Relaxed structures from a DFT study of Y on Hf's site near the interface of amorphous HfO2 on amorphous InGaZn4O7

They can include metastable forms and reference structures, such as a clean host or a free molecule. Learned potentials proposed many of the starting structures, and made any amorphous part.

A periodic cell (Ga11Hf39In11O157YZn44, charge +1), relaxed in r2SCAN:
263
Lattice="11 0 0 0 11 0 0 0 26.5684" pbc="T T T"
O 4.393 8.617 0.153
O 10.947 7.116 0.562
O 2.95 6.479 0.676
In 1.44 2.518 0.856
O 6.763 8.959 0.934
O 9.71 9.491 0.874
Zn 7.339 7.105 1.126
Zn 0.146 10.781 1.053
O 6.174 5.546 1.325
Zn 5.912 1.79 1.438
O 1.87 9.971 1.437
O 1.28 4.48 1.489
Zn 2.859 8.365 1.469
O 5.176 10.98 1.52
In 7.989 10.501 1.605
O 10.842 1.565 2.027
Zn 4.423 6.014 1.983
Zn 3.323 0.065 2.138
Zn 10.162 7.924 2.185
O 7.789 1.44 2.314
O 2.618 1.857 2.472
Zn 5.525 9.14 2.525
O 5.388 3.246 2.567
O 8.891 4.126 2.678
Zn 6.92 4.364 2.708
Ga 9.289 2.361 2.781
O 8.417 7.259 2.787
O 4.232 7.797 2.886
Zn 1.465 5.181 3.23
O 3.45 5.413 3.615
O 7.041 9.957 3.583
Zn 0.979 1.842 3.714
In 3.724 3.213 3.736
O 0.107 6.514 3.652
O 10.254 9.18 3.907
O 3.991 10.577 3.991
In 9.042 5.714 4.124
Zn 5.784 0.247 4.376
O 1.712 3.524 4.442
O 9.952 1.882 4.517
Zn 8.208 8.704 4.471
O 7.084 4.887 4.622
Ga 3.608 7.037 4.62
O 2.187 8.358 4.559
Zn 10.143 10.946 4.716
Ga 0.402 7.963 4.765
O 5.03 2.069 5.02
O 1.27 0.3 5.077
Ga 2.739 10.034 5.155
Zn 6.368 3.368 5.481
O 8.273 7.201 5.67
O 5.05 7.386 5.711
Zn 1.047 4.693 5.916
O 10.048 4.966 5.862
Zn 9.562 3.073 6.108
Zn 6.525 6.15 6.099
O 8.883 10.395 6.089
O 2.384 6.102 6.246
O 6.001 10.857 6.376
Ga 1.186 1.358 6.627
O 0.094 7.946 6.573
O 7.765 2.429 6.727
Zn 5.362 8.993 6.733
Zn 4.675 1.321 6.763
Ga 7.684 0.513 6.925
O 0.46 3 6.92
O 5.351 4.508 6.873
O 3.29 9.496 6.873
In 9.468 6.579 7.322
Zn 10.188 9.574 7.348
O 2.855 1.138 7.38
Zn 3.71 5.307 7.469
Zn 1.991 7.672 7.544
O 0.113 0.293 7.69
O 7.628 5.536 7.962
O 6.346 8.353 8.334
In 6.586 3.664 8.417
Ga 2.665 10.47 8.45
O 5.222 2.036 8.504
O 7.701 0.288 8.738
Zn 0.638 3.897 8.711
O 10.697 5.592 8.726
O 9.391 8.403 8.733
O 3.497 6.904 8.816
O 2.603 4.159 8.877
O 1.476 9.09 8.851
Zn 3.312 2.373 9.208
Ga 0.241 0.935 9.423
Zn 4.628 8.364 9.431
Zn 5.75 0.559 9.61
In 6.739 6.475 9.596
O 4.199 10.261 9.585
O 2.047 0.79 9.807
O 10.648 2.601 9.772
In 7.699 9.368 9.784
O 5.351 4.908 10.022
In 10.92 8.945 10.279
Zn 8.28 1.372 10.421
O 7.373 3.134 10.401
In 3.298 5.526 10.432
O 10.109 10.894 10.375
Ga 10.275 5.926 10.461
O 6.061 8.026 10.841
O 8.426 6.137 10.875
O 6.901 0.013 11.083
O 4.065 2.106 11.052
O 0.519 7.131 11.078
Zn 5.581 3.362 11.355
In 3.327 0.005 11.499
O 8.928 8.902 11.481
Zn 8.42 4.282 11.641
Zn 10.773 2.618 11.732
O 10.425 4.546 11.694
O 1.583 9.824 11.929
O 3.69 6.961 12.019
O 2.313 4.601 12.065
Zn 2.039 7.974 12.169
Zn 9.444 10.65 12.244
O 9.08 1.615 12.299
Zn 2.736 2.651 12.425
Zn 8.263 7.433 12.523
Ga 5.158 7.963 12.536
O 4.736 9.77 12.582
O 1.033 1.734 12.842
Zn 6.424 10.805 12.937
Zn 0.617 5.429 13.027
O 5.176 4.016 13.153
O 6.513 7.049 13.408
O 3.705 0.901 13.476
O 8.184 4.13 13.565
Zn 3.491 5.035 13.629
Zn 1.107 10.834 13.654
O 6.561 1.624 13.799
O 1.374 7.117 13.767
Ga 8.287 2.301 13.877
O 9.446 6.764 13.897
O 10.204 9.979 13.882
Zn 6.486 5.111 13.964
Zn 10.735 8.123 14.305
O 7.157 9.6 14.295
O 2.994 3.166 14.354
O 10.91 4.473 14.594
Zn 4.128 10.235 14.571
Hf 4.817 2.25 14.702
O 4.505 8.221 14.725
O 2.256 9.639 14.775
Y 0.966 2.658 15.017
O 9.394 1.599 15.193
Hf 9.268 5.32 15.323
O 3.127 5.73 15.41
Hf 2.565 7.67 15.406
Hf 8.753 10.335 15.378
O 1.035 0.6 15.481
Hf 6.51 7.861 15.524
O 7.221 5.912 15.612
O 4.768 0.656 15.996
O 5.122 3.756 16.051
O 8.454 8.369 16.13
O 0.636 7.995 16.151
O 8.209 3.8 16.251
O 7.541 0.51 16.512
O 10.209 10.018 16.682
O 1.904 3.313 16.914
Hf 1.309 10.199 16.868
O 5.355 6.566 17.027
O 5.874 9.102 17.016
Hf 3.402 4.633 17.123
O 9.803 6.048 17.141
Hf 8.732 2.095 17.227
O 2.902 8.755 17.166
Hf 6.604 4.732 17.383
Hf 10.072 8.036 17.48
Hf 5.848 0.066 17.656
O 1.88 0.696 18.033
O 10.283 3.537 18.064
Hf 4.457 7.918 18.2
O 10.138 1.069 18.325
O 7.236 2.865 18.331
O 2.953 6.216 18.326
O 4.885 4.26 18.518
Hf 0.917 2.337 18.558
O 0.32 9.376 18.667
O 7.682 5.82 18.766
O 8.744 8.653 18.939
O 7.493 0.271 18.99
O 4.712 9.885 18.958
O 5.088 1.49 19.215
Hf 9.572 5.114 19.198
O 2.304 3.783 19.347
O 0.272 6.827 19.35
Hf 9.364 10.602 19.561
O 5.625 7.412 19.838
Hf 4.19 3.229 20.112
Hf 1.842 5.669 20.112
Hf 7.2 1.973 20.292
Hf 7.651 7.664 20.304
O 8.647 3.614 20.372
Hf 1.06 8.76 20.392
O 0.615 1.98 20.553
O 2.751 7.576 20.627
O 2.381 10.316 20.55
Hf 4.352 10.959 20.562
O 10.931 4.663 20.764
O 8.962 1.1 20.86
O 8.964 6.381 20.974
O 5.91 3.393 21.129
O 10.868 10.334 21.067
O 3.335 1.654 21.205
O 3.618 5.051 21.215
O 8.336 9.504 21.301
O 6.164 0.507 21.431
Hf 9.988 2.722 21.589
Hf 4.682 7.345 21.672
Hf 1.579 0.702 21.854
O 4.704 9.425 21.89
O 10.952 7.977 22.081
O 6.7 7.964 22.169
O 1.409 5.936 22.327
Hf 10.23 5.885 22.483
O 7.893 2.533 22.705
O 5.774 5.865 22.665
Hf 6.592 10.018 22.705
Hf 9.875 9.85 22.852
O 10.839 1.142 22.973
O 1.764 3.272 22.988
Hf 6.545 4.045 22.979
O 1.655 9.719 23.016
O 10.322 3.924 23.221
Hf 2.984 4.706 23.161
O 3.57 7.247 23.375
O 8.291 5.451 23.494
Hf 1.54 7.71 23.476
O 4.635 3.478 23.644
O 8.277 10.867 23.577
O 2.358 0.997 23.802
O 8.834 8.242 23.787
Hf 7.103 7.067 24.109
O 5.73 0.6 24.242
Hf 0.562 2.469 24.491
O 10.967 6.71 24.494
O 6.052 8.879 24.512
Hf 7.75 1.475 24.671
O 10.786 9.655 24.739
Hf 4.057 1.878 24.852
Zn 9.139 4.111 24.894
O 2.466 5.663 24.889
O 7.176 3.552 24.999
Hf 1.839 10.426 25.026
O 9.538 2.114 25.13
O 5.595 6.104 25.273
O 2.157 8.406 25.292
Hf 3.907 7.156 25.495
O 2.414 2.895 25.617
Hf 9.847 8.089 25.652
O 3.669 0.025 25.771
O 10.996 4.092 25.755
O 8.173 7.007 25.929
O 0.801 0.881 26.051
Hf 5.56 10.174 26.066
O 7.296 0.362 26.327
Zn 5.912 4.405 26.282
O 5.143 2.601 26.382
Hf 1.089 5.643 26.421

A periodic cell (Ga11Hf39In11O157YZn44, net moment 1 μB), relaxed in r2SCAN:
263
Lattice="11 0 0 0 11 0 0 0 26.5684" pbc="T T T"
O 4.385 8.6 0.146
O 10.947 7.109 0.561
O 2.946 6.461 0.666
In 1.481 2.503 0.851
O 6.768 8.953 0.92
O 9.713 9.487 0.874
Zn 7.339 7.095 1.12
Zn 0.154 10.774 1.055
O 6.175 5.537 1.326
Zn 5.904 1.776 1.441
O 1.287 4.463 1.48
Zn 2.857 8.351 1.467
O 1.858 9.948 1.482
O 5.172 10.963 1.531
In 7.985 10.495 1.594
O 10.863 1.562 2.022
Zn 4.427 6.005 1.975
Zn 3.325 0.04 2.15
Zn 10.165 7.922 2.183
O 7.806 1.43 2.311
O 2.635 1.843 2.472
Zn 5.533 9.122 2.515
O 5.411 3.225 2.592
O 8.906 4.117 2.668
Zn 6.931 4.353 2.698
Ga 9.304 2.352 2.769
O 8.425 7.248 2.784
O 4.232 7.784 2.882
Zn 1.474 5.164 3.223
O 3.455 5.396 3.602
O 7.043 9.944 3.581
Zn 0.99 1.824 3.71
In 3.741 3.197 3.74
O 0.117 6.499 3.651
O 10.258 9.166 3.908
O 3.986 10.57 4.006
In 9.05 5.701 4.115
Zn 5.782 0.216 4.39
O 1.722 3.505 4.434
O 9.959 1.871 4.509
Zn 8.207 8.686 4.456
O 7.1 4.871 4.622
Ga 3.603 7.018 4.614
O 2.189 8.349 4.557
Zn 10.14 10.935 4.71
Ga 0.407 7.949 4.764
O 5.035 2.045 5.033
O 1.267 0.286 5.08
Ga 2.736 10.021 5.164
Zn 6.374 3.349 5.465
O 8.283 7.193 5.664
O 5.045 7.363 5.709
Zn 1.049 4.675 5.901
O 10.052 4.949 5.855
Zn 9.562 3.055 6.1
Zn 6.53 6.137 6.083
O 8.885 10.388 6.088
O 2.381 6.086 6.202
O 5.994 10.822 6.389
Ga 1.19 1.34 6.631
O 0.104 7.94 6.574
O 7.768 2.409 6.726
Zn 4.683 1.299 6.773
Zn 5.32 8.952 6.79
Ga 7.674 0.49 6.925
O 0.465 2.985 6.912
O 5.354 4.482 6.864
O 3.272 9.476 6.885
In 9.474 6.568 7.309
Zn 10.188 9.566 7.345
O 2.86 1.116 7.382
Zn 3.725 5.32 7.426
Zn 2.005 7.676 7.535
O 0.107 0.287 7.695
O 7.636 5.522 7.945
In 6.589 3.654 8.411
O 6.286 8.332 8.378
O 5.231 2.02 8.512
Ga 2.675 10.456 8.476
O 7.691 0.269 8.739
Zn 0.638 3.889 8.697
O 10.707 5.588 8.71
O 3.501 6.882 8.733
O 9.377 8.399 8.726
O 2.597 4.152 8.873
O 1.471 9.088 8.867
Zn 3.318 2.371 9.2
Ga 0.25 0.936 9.426
Zn 5.761 0.539 9.618
In 6.751 6.485 9.567
Zn 4.574 8.31 9.606
O 4.205 10.247 9.613
O 2.055 0.799 9.807
O 10.639 2.602 9.764
In 7.694 9.364 9.797
O 5.367 4.923 10.023
In 10.899 8.96 10.274
Zn 8.301 1.372 10.418
O 7.38 3.13 10.399
In 3.307 5.536 10.387
Ga 10.283 5.926 10.442
O 10.095 10.922 10.381
O 8.441 6.115 10.854
O 6.24 8.043 10.887
O 4.053 2.158 11.047
O 6.931 0.037 11.107
O 0.507 7.139 11.068
Zn 5.58 3.378 11.354
In 3.355 0.041 11.527
O 8.969 8.902 11.481
Zn 8.447 4.271 11.624
O 3.745 7.305 11.555
Zn 10.772 2.62 11.724
O 10.469 4.555 11.681
O 1.58 9.875 11.91
O 2.417 4.729 12.128
Zn 2.046 8.019 12.072
O 9.092 1.624 12.326
Zn 9.405 10.653 12.256
Zn 2.737 2.698 12.434
Zn 8.238 7.426 12.48
Ga 5.187 8.017 12.511
O 4.773 9.803 12.579
O 1.043 1.769 12.84
Zn 0.657 5.474 12.999
Zn 6.424 10.846 12.965
O 5.177 4.012 13.175
O 6.487 7.043 13.403
O 3.782 0.949 13.457
O 8.206 4.135 13.548
Zn 1.06 10.837 13.574
O 1.445 7.191 13.708
Zn 3.494 4.955 13.788
O 6.594 1.642 13.854
Ga 8.316 2.307 13.912
O 9.449 6.768 13.858
O 10.185 9.976 13.895
Zn 6.497 5.11 13.953
Zn 10.738 8.116 14.282
O 7.164 9.603 14.311
O 2.959 3.165 14.402
O 10.953 4.505 14.568
Zn 4.146 10.289 14.583
Hf 4.804 2.256 14.702
O 4.473 8.21 14.669
O 2.252 9.777 14.856
Y 0.939 2.659 15.009
O 9.463 1.63 15.223
Hf 9.266 5.312 15.272
O 1.006 0.521 15.442
Hf 2.578 7.687 15.378
Hf 8.771 10.291 15.422
O 3.071 5.758 15.496
Hf 6.512 7.868 15.511
O 7.224 5.917 15.591
O 4.771 0.698 16.035
O 5.078 3.799 16.065
O 0.635 7.981 16.112
O 8.458 8.352 16.142
O 8.189 3.788 16.214
O 7.57 0.508 16.52
O 10.224 9.992 16.754
O 1.864 3.287 16.915
Hf 1.325 10.165 16.927
O 5.378 6.595 17.018
O 5.859 9.124 16.992
O 9.779 6.02 17.082
Hf 8.739 2.112 17.238
Hf 3.361 4.614 17.187
O 2.912 8.738 17.152
Hf 6.597 4.74 17.363
Hf 10.118 7.972 17.509
Hf 5.854 0.08 17.66
O 1.859 0.692 18.036
O 10.264 3.529 18.056
Hf 4.471 7.922 18.195
O 10.137 1.062 18.337
O 7.237 2.881 18.329
O 2.967 6.236 18.378
O 4.891 4.282 18.531
Hf 0.899 2.331 18.563
O 7.683 5.834 18.744
O 0.434 9.259 18.681
O 8.777 8.647 18.943
O 7.481 0.281 19.004
O 4.706 9.901 18.957
O 5.097 1.508 19.222
Hf 9.57 5.12 19.184
O 0.182 6.687 19.231
O 2.308 3.811 19.307
Hf 9.332 10.609 19.573
O 5.613 7.42 19.844
Hf 4.196 3.259 20.127
Hf 1.799 5.673 20.119
Hf 7.196 1.997 20.312
Hf 7.651 7.672 20.303
O 8.639 3.62 20.381
Hf 1.109 8.849 20.476
O 0.609 2.008 20.558
O 2.394 10.38 20.582
Hf 4.37 10.988 20.568
O 2.705 7.569 20.682
O 10.911 4.657 20.783
O 8.952 1.11 20.866
O 8.948 6.384 20.968
O 5.908 3.42 21.138
O 10.851 10.371 21.062
O 3.351 1.691 21.206
O 3.577 5.023 21.237
O 8.329 9.51 21.294
O 6.165 0.523 21.447
Hf 9.972 2.738 21.603
Hf 4.681 7.344 21.69
Hf 1.586 0.777 21.88
O 4.707 9.433 21.879
O 10.944 7.964 22.065
O 6.697 7.968 22.171
O 1.386 5.905 22.341
Hf 10.192 5.882 22.497
O 7.87 2.539 22.7
O 5.752 5.871 22.668
Hf 6.587 10.021 22.717
O 1.712 3.189 22.941
Hf 9.878 9.866 22.861
O 10.828 1.135 22.987
Hf 6.538 4.056 23.008
O 1.613 9.698 22.986
O 10.289 3.927 23.242
Hf 2.92 4.633 23.163
O 3.569 7.287 23.385
O 8.267 5.469 23.476
Hf 1.533 7.684 23.472
O 4.609 3.468 23.646
O 8.273 10.875 23.572
O 2.391 0.96 23.799
O 8.83 8.255 23.789
Hf 7.098 7.069 24.111
O 5.715 0.592 24.249
Hf 0.508 2.462 24.518
O 10.949 6.71 24.492
O 6.051 8.884 24.512
Hf 7.749 1.49 24.675
O 10.773 9.669 24.748
Hf 4.064 1.864 24.872
Zn 9.118 4.136 24.936
O 2.442 5.666 24.862
O 7.165 3.557 25.004
Hf 1.834 10.414 25.009
O 9.53 2.082 25.151
O 5.591 6.101 25.272
O 2.135 8.399 25.29
Hf 3.901 7.146 25.487
O 2.379 2.913 25.574
Hf 9.842 8.091 25.653
O 3.653 0.011 25.792
O 10.964 4.102 25.764
O 8.183 6.992 25.922
O 0.817 0.87 26.055
Hf 5.551 10.167 26.078
O 7.277 0.371 26.329
Zn 5.892 4.386 26.291
O 5.085 2.594 26.406
Hf 1.083 5.635 26.419

A periodic cell (Ga11Hf39In11O157YZn44, charge +1), relaxed in r2SCAN:
263
Lattice="11 0 0 0 11 0 0 0 26.5684" pbc="T T T"
O 4.384 8.63 0.178
O 10.957 7.12 0.546
O 2.953 6.488 0.692
O 9.729 9.497 0.848
In 1.479 2.491 0.869
O 6.782 8.968 0.917
Zn 7.347 7.105 1.112
Zn 0.184 10.765 1.062
O 6.187 5.543 1.33
Zn 5.914 1.793 1.442
O 1.299 4.457 1.495
Zn 2.864 8.36 1.502
O 5.178 10.981 1.54
O 1.861 9.949 1.569
In 8.004 10.507 1.582
O 10.87 1.554 2.034
Zn 4.436 6.003 1.981
Zn 3.34 0.047 2.184
Zn 10.175 7.922 2.168
O 7.811 1.432 2.316
O 2.637 1.843 2.497
Zn 5.552 9.13 2.511
O 5.415 3.23 2.607
O 8.915 4.114 2.667
Zn 6.94 4.357 2.7
Ga 9.312 2.35 2.774
O 8.437 7.245 2.778
O 4.265 7.783 2.894
Zn 1.481 5.153 3.241
O 3.461 5.398 3.618
O 0.124 6.491 3.642
O 7.066 9.946 3.58
Zn 0.995 1.817 3.734
In 3.745 3.196 3.756
O 10.27 9.159 3.899
O 4.015 10.553 4.028
In 9.066 5.692 4.112
Zn 5.811 0.23 4.379
Zn 8.216 8.655 4.427
O 9.964 1.861 4.515
O 1.729 3.502 4.457
O 7.118 4.852 4.634
Ga 3.639 7.022 4.603
O 2.209 8.327 4.577
Ga 0.419 7.939 4.75
Zn 10.141 10.924 4.697
O 5.035 2.03 5.048
O 1.277 0.27 5.108
Ga 2.749 10.008 5.171
Zn 6.369 3.338 5.459
O 8.299 7.176 5.657
O 5.066 7.341 5.715
Zn 1.061 4.654 5.932
O 10.068 4.932 5.856
Zn 9.566 3.044 6.1
Zn 6.549 6.116 6.092
O 8.918 10.387 6.106
O 2.387 6.058 6.274
O 6.034 10.829 6.388
O 0.115 7.907 6.558
Ga 1.188 1.312 6.664
O 7.778 2.394 6.748
Zn 5.381 8.973 6.687
Zn 4.686 1.269 6.784
Ga 7.71 0.482 6.941
O 0.458 2.956 6.932
O 5.342 4.451 6.878
O 3.32 9.47 6.885
In 9.492 6.538 7.303
Zn 10.232 9.537 7.322
O 2.862 1.107 7.419
Zn 3.713 5.261 7.479
Zn 2.006 7.632 7.537
O 0.121 0.254 7.743
O 7.642 5.476 7.924
O 6.359 8.295 8.274
In 6.59 3.596 8.392
O 5.252 1.96 8.535
Ga 2.695 10.431 8.474
Zn 0.602 3.826 8.723
O 10.676 5.526 8.738
O 9.424 8.361 8.694
O 7.745 0.24 8.771
O 3.501 6.846 8.837
O 1.496 9.05 8.841
O 2.571 4.096 8.91
Zn 3.334 2.324 9.222
Zn 4.638 8.325 9.366
Ga 0.26 0.868 9.481
In 6.744 6.371 9.556
O 4.252 10.234 9.582
Zn 5.822 0.507 9.662
In 7.699 9.262 9.693
O 10.566 2.519 9.782
O 2.066 0.743 9.855
O 5.336 4.84 10.011
Zn 8.397 1.428 10.35
In 10.928 8.885 10.267
O 7.373 3.105 10.393
In 3.283 5.45 10.446
Ga 10.279 5.875 10.475
O 10.19 10.834 10.52
O 6.086 7.927 10.754
O 8.415 6.043 10.867
O 4.065 2.096 11.07
O 0.529 7.081 11.072
O 7.021 10.977 11.171
Zn 5.583 3.34 11.365
O 8.88 8.746 11.393
In 3.366 10.955 11.54
Zn 10.789 2.638 11.749
Zn 8.424 4.211 11.663
O 10.434 4.532 11.734
O 1.627 9.712 11.854
O 2.284 4.573 12.125
O 3.724 6.83 12.056
Zn 2.091 7.867 12.12
Zn 8.916 10.57 12.122
O 9.106 1.642 12.307
Zn 2.749 2.634 12.445
Ga 5.199 7.884 12.406
Zn 8.273 7.301 12.51
O 4.7 9.616 12.469
O 1.043 1.733 12.84
Zn 0.557 10.857 12.992
Zn 6.182 10.925 12.957
Zn 0.61 5.371 13.132
O 5.203 4.016 13.177
O 4.125 0.843 13.426
O 6.49 7.06 13.44
O 8.23 4.149 13.601
Zn 3.487 4.981 13.666
O 9.92 9.969 13.724
O 1.363 7.211 13.79
O 6.695 1.665 13.911
Ga 8.413 2.32 13.925
O 9.518 6.677 13.881
Zn 6.511 5.095 14.041
Zn 10.661 8.18 14.237
O 3.009 3.044 14.403
O 6.938 9.686 14.364
Hf 4.905 2.308 14.728
O 10.977 4.271 14.666
Zn 4.324 10.309 14.702
O 4.378 8.319 14.852
O 1.208 10.885 14.889
O 2.365 10.003 15.076
O 9.529 1.568 15.241
Y 1.068 2.405 15.173
Hf 9.338 5.242 15.329
Hf 8.629 10.388 15.331
O 3.094 5.783 15.411
Hf 2.538 7.673 15.431
Hf 6.431 7.873 15.533
O 7.278 5.95 15.644
O 5.159 3.877 16.039
O 4.769 0.801 16.117
O 0.568 8.154 16.072
O 8.398 8.424 16.063
O 8.215 3.776 16.25
O 7.503 0.59 16.501
O 10.126 10.126 16.631
O 1.844 3.554 16.914
Hf 1.198 10.151 16.911
O 5.328 6.61 17.016
O 5.856 9.149 17.037
O 9.825 6.119 17.11
Hf 3.424 4.723 17.151
O 1.519 1.053 17.307
Hf 8.692 2.085 17.29
O 2.787 8.74 17.259
Hf 6.621 4.763 17.396
Hf 9.947 8.108 17.409
Hf 5.841 0.128 17.707
O 10.266 3.636 18.072
Hf 4.442 7.97 18.216
O 10.105 1.154 18.404
O 7.243 2.947 18.383
O 2.973 6.271 18.369
Hf 0.848 2.51 18.528
O 4.902 4.297 18.533
O 0.251 9.445 18.647
O 7.689 5.897 18.764
O 8.689 8.71 18.898
O 7.51 0.382 18.981
O 4.68 9.938 18.962
O 5.064 1.53 19.227
Hf 9.559 5.199 19.244
O 2.314 3.824 19.363
O 0.3 6.904 19.399
Hf 9.348 10.648 19.593
O 5.606 7.465 19.843
Hf 4.196 3.278 20.133
Hf 1.841 5.708 20.157
Hf 7.634 7.723 20.319
Hf 7.213 2.037 20.37
O 8.669 3.674 20.395
Hf 1.041 8.778 20.385
O 2.341 10.406 20.418
O 0.631 2.012 20.515
Hf 4.339 10.996 20.584
O 2.731 7.631 20.674
O 10.949 4.701 20.755
O 8.969 1.136 20.902
O 8.971 6.448 20.97
O 10.865 10.364 21.063
O 3.339 1.691 21.22
O 5.905 3.454 21.15
O 3.62 5.1 21.232
O 8.34 9.535 21.271
O 6.162 0.535 21.429
Hf 10.024 2.76 21.592
Hf 4.675 7.376 21.694
Hf 1.576 0.731 21.836
O 4.664 9.471 21.908
O 10.948 8.02 22.075
O 6.681 8.028 22.176
O 1.402 5.965 22.34
Hf 10.21 5.923 22.52
O 7.851 2.557 22.68
O 5.773 5.911 22.668
Hf 9.847 9.882 22.84
Hf 6.54 10.076 22.756
O 1.715 9.747 22.949
O 10.85 1.181 22.95
O 1.751 3.308 22.987
Hf 6.555 4.093 23.019
O 10.303 3.96 23.219
Hf 2.977 4.73 23.183
O 3.564 7.258 23.386
O 8.28 5.501 23.474
Hf 1.541 7.753 23.459
O 8.259 10.896 23.57
O 4.632 3.512 23.663
O 2.36 1.03 23.785
O 8.823 8.279 23.782
Hf 7.095 7.098 24.112
O 5.716 0.597 24.231
Hf 0.557 2.49 24.498
O 10.96 6.737 24.469
O 6.021 8.894 24.53
Hf 7.763 1.519 24.679
O 10.817 9.655 24.682
Hf 4.062 1.905 24.869
Zn 9.147 4.151 24.93
O 2.466 5.678 24.911
O 7.195 3.585 25.004
Hf 1.854 10.456 24.979
O 9.554 2.095 25.11
O 5.593 6.125 25.277
O 2.167 8.441 25.275
Hf 3.904 7.178 25.509
O 2.4 2.913 25.617
Hf 9.856 8.108 25.64
O 3.658 0.041 25.776
O 10.984 4.114 25.754
O 8.195 7.015 25.914
O 0.823 0.868 26.055
Hf 5.548 10.19 26.093
O 7.283 0.393 26.324
Zn 5.908 4.407 26.286
O 5.122 2.603 26.392
Hf 1.099 5.633 26.443
